Task: estimate the DFT-LDA result for Rb$_2$CaBrClI$_2$ in Immm (remark: doubtful: the cell and its end members may not have kept one structure).
Answer: alloy formation enthalpy from the I4/mmm parent compounds Rb$_2$CaCl$_2$I$_2$ and Rb$_2$CaBr$_2$I$_2$ 1.240 meV per atom